formula, space group, method, result
Sc6Ir5Cu, Immm, r2SCAN, imaginary part of the interband dielectric function at 3 eV 7.1; imaginary part of the interband dielectric function at 5 eV 17
D023 TiAl3, I4/mmm, r2SCAN, imaginary part of the interband dielectric function at 0.5 eV 20; imaginary part of the interband dielectric function at 0.75 eV 27; imaginary part of the interband dielectric function at 1 eV 32; imaginary part of the interband dielectric function at 1.25 eV 26; imaginary part of the interband dielectric function at 1.5 eV 29; imaginary part of the interband dielectric function at 2 eV 28
Ag3Zn4Ga, P4/mmm, r2SCAN, imaginary part of the interband dielectric function at 0.5 eV 75; imaginary part of the interband dielectric function at 0.75 eV 44; imaginary part of the interband dielectric function at 1 eV 45; imaginary part of the interband dielectric function at 1.25 eV 37; imaginary part of the interband dielectric function at 1.5 eV 30; imaginary part of the interband dielectric function at 2 eV 15
BaMgAu5Si2, P4/mmm, r2SCAN, imaginary part of the interband dielectric function at 3 eV 8.6; imaginary part of the interband dielectric function at 5 eV 4.9
LaAuZn2Al, Imm2, r2SCAN, imaginary part of the interband dielectric function at 3 eV 11; imaginary part of the interband dielectric function at 5 eV 7.4
Y3Ni2Ge2, Immm, r2SCAN, imaginary part of the interband dielectric function at 3 eV 9.2; imaginary part of the interband dielectric function at 5 eV 7.9
Mg2PdBi, P4/mmm, r2SCAN, imaginary part of the interband dielectric function at 3 eV 5.6; imaginary part of the interband dielectric function at 5 eV 5.2
La2Cu2Ga3, C2/m, r2SCAN, imaginary part of the interband dielectric function at 3 eV 11; imaginary part of the interband dielectric function at 5 eV 9.2
IrPdCuGa, F-43m, r2SCAN, imaginary part of the interband dielectric function at 3 eV 11; imaginary part of the interband dielectric function at 5 eV 6.0
MgCo2Al, P4/mmm, r2SCAN, imaginary part of the interband dielectric function at 3 eV 9.4; imaginary part of the interband dielectric function at 5 eV 8.7
Sr3Pt8Ge, R3m, r2SCAN, imaginary part of the interband dielectric function at 0.5 eV 73; imaginary part of the interband dielectric function at 0.75 eV 36; imaginary part of the interband dielectric function at 1 eV 28; imaginary part of the interband dielectric function at 1.25 eV 22; imaginary part of the interband dielectric function at 1.5 eV 20; imaginary part of the interband dielectric function at 2 eV 22
SrRh2GeP, I4mm, r2SCAN, imaginary part of the interband dielectric function at 0.5 eV 20; imaginary part of the interband dielectric function at 0.75 eV 29; imaginary part of the interband dielectric function at 1 eV 26; imaginary part of the interband dielectric function at 1.25 eV 17; imaginary part of the interband dielectric function at 1.5 eV 14; imaginary part of the interband dielectric function at 2 eV 14